Q: What does transition-state theory on HSE06-D3(BJ)//r²SCAN+rVV10 with a CCSD(T) cluster correction give for the reaction O-Si(SiCl3)Cl(OH)* + H2O → O-Si(SiCl3)(OH)2* + HCl (co-reactant's ligand exchange; following O-H* + Si2Cl6 → O-Si(SiCl3)Cl2* + HCl and then O-Si(SiCl3)Cl2* + H2O → O-Si(SiCl3)Cl(OH)* + HCl; the grafted Si is bonded to one O of the surface; SiCl3 = trichlorosilyl) on low-cristobalite SiO$_{2}$(101) carrying 4.9 single (Q³) SiOH groups per 100 Å² (lateral cell size 1.63 nm²) (remark: r2SCAN+rVV10 missed its lab check on barriers; a higher saddle may lie on the way; a lower path may exist)?
A: The log10 of the rate constant of crossing the barrier in s⁻¹ (from the adsorbed state, 300 °C) is -0.2 and the log10 of the rate constant of crossing the barrier in s⁻¹ (from the adsorbed state, 400 °C) is 1.5.